Simulation summary

Task: estimate the vdW-DF3-opt2 result for MgAu₅Hg₂ (I4/mmm, No. 139).
Answer: energy of formation -0.16 eV/atom

Task: estimate the optB88-vdW result for LuYAsSb (R3m, No. 160).
Answer: volume 26.2 Å³/atom

Q: What does DFT-LDA give for Nb₄Ga₃ (P6/mmm, No. 191) (uniaxial strain ε = +1% along [1-100])?
A: The density of states within about 0.2 eV of the Fermi level is 0.822 states/eV per atom, the energy relative to the unstrained cell is 0.899 meV/atom and the uniaxial stress, positive in tension is 1.780 GPa.

Task: estimate the DFT (PBEsol) result for NbSbO5 (P4/nmm).
Answer: theoretical band gap 2.11 eV

Q: What does DFT-LDA give for B2 MnRh (up-up-down magnetic order)?
A: The net moment is 0.65 μB/atom.

Q: What does DFT (PBEsol) give for KZnCoH₆ (P312, No. 149) (at p = 15 GPa)?
A: The density is 4.169 g/cm³, the mean distance to the nearest neighbour is 1.648 Å, the shortest distance from K to its first shell of neighbours is 2.395 Å, the longest distance from K to its first shell of neighbours is 2.395 Å and the change in volume is -28.38 %.

Task: estimate the r2SCAN meta-GGA result for MnFeCo4Ga2 (R3m) (+2.4% biaxial strain in the (11-20) plane).
Answer: net moment 1.27 μB/atom

Q: What does DFT (PBEsol) give for ilmenite-type magnesium metasilicate (uniaxial strain ∥ [1-100]: -4.5%, transverse dimensions constant)?
A: The hole mass (harmonic mean over directions) is 1.435 m_e, the energy relative to the unstrained cell is 27.09 meV/atom and the uniaxial stress, positive in tension is -22.04 GPa.

Q: What does DFT (PBEsol) give for CaCuAuSn2 (Cm)?
A: The volume is 22.4 Å³/atom.

Task: estimate the HSE06 hybrid DFT result for MoRuIrO₆ (P-3m1, No. 164) (P-3m1 ordering, 33% unlike pairs) (remark: not the ground state).
Answer: theoretical band gap 0.00 eV

Q: What does DFT-LDA give for TiNbAlC (P-3m1, No. 164)?
A: The volume is 13.8 Å³/atom.

Q: What does HSE12 give for fcc Kr (Fm-3m)?
A: The theoretical smallest direct gap is 9.135 eV.
In experiments on it, the band gap is 11.7 eV (solid).